Computed values

Task: estimate the r2SCAN+rVV10 result for 2H-NbSe2.
Answer: exfoliation energy (E_exf) 22.6 meV Å⁻²

Q: What does r2SCAN+rVV10 give for Mo6SrSe6 [#174]?
A: The magnetization M is 0.00 μB/atom.

Q: What does r2SCAN give for AlCo3Y2 [#166]?
A: The ΔEf is -0.21 eV/atom.

Q: What does r2SCAN give for Sn2Mo3Ti [#156]?
A: The ρ is 7.32 g/cm^3, the energy relative to the most stable decomposition products is 72 meV atom⁻¹, the atomization energy per atom is 4.74 eV/atom and the density of states at the Fermi level is 0.49 per eV per atom.

Q: What does HSE06 give for RuSiO4 [#109]?
A: The HSE06 mean altermagnetic band splitting is 0.126 eV.

Q: What does r2SCAN give for Mo4TaC [#129]?
A: The ΔEf is -0.24 eV/atom.

Task: estimate the r2SCAN+U+rVV10 result for VZn3O5 [#31].
Answer: ΔEf -1.88 eV/atom

Q: What does r2SCAN give for GaCu3Mn3Ge [#38]?
A: The magnetization M is 0.00 μB/atom.

Q: What does r2SCAN+rVV10 give for InCr2BS6 [P42/nnm]?
A: The ρ is 3.92 g/cm^3, the energy relative to the most stable decomposition products is 266 meV atom⁻¹, the atomization energy per atom is 4.07 eV/atom and the density of states at the Fermi level is 0.31 per eV per atom.

Task: estimate the r2SCAN+rVV10 result for GaLa2P3 [#62] (without spin polarization).
Answer: calculated electronic band gap 0.00 eV

Q: What does r2SCAN give for Y2La4O9 [#12]?
A: The ρ is 6.10 g/cm^3, the energy relative to the most stable decomposition products is 20 meV atom⁻¹ and the atomization energy per atom is 7.03 eV/atom.

Q: What does r2SCAN give for RuSrO5 [#9] (remark: the magnetic order is undecided)?
A: The largest site-resolved magnetic moment is 0.13 Bohr magnetons, the μ0M is 0.00 T and the energy gain of the FM state over the most stable alternative spin configuration is 1 meV per magnetic atom.